Computed values

Experiment gives unstrained MgSiN2 (Pna21) a band gap of 5.6 eV (X-ray emission and absorption). Within MS-PBEl, orthorhombic MgSiN2 (+0.75% biaxial strain in the (100) plane) is found to have a calculated band gap E_g of 4.38 eV. BaPdSnSi2 in I4mm was studied in HSE06, where its calculated band gap E_g equals 0.00 eV.